Compound  Space group  System  Method  Remark  Binding energy of an extra fluorine atom to the host lattice [eV]
ScWN3  R3c  interstitial F  DFT-r2SCAN  with one N atom pushed out of its site, may include the filling of a band, with the framework broken  1.27